Computed values

Crystal & System & Method & Remark & Binding energy (positive if bound) relative to 2 separate atoms of interstitial F 5.3 Å into the Si (Fermi level at the VBM of Si) [eV] & Binding energy (positive if bound) relative to 2 separate atoms of interstitial F 5.3 Å into the Si (Fermi level at mid-gap of Si) [eV] & Binding energy (positive if bound) relative to 2 separate atoms of interstitial F 5.3 Å into the Si (Fermi level at the CBM of Si) [eV] \\
\hline
regular Si-Si bond with added 2 F near the interface of Si4O5N2 on Si(001) & 1.0 Å deep in Si, measured from interface 1 & r2SCAN & one site in one model; not checked against measurements & 2.84 & 3.60 & 3.97 \\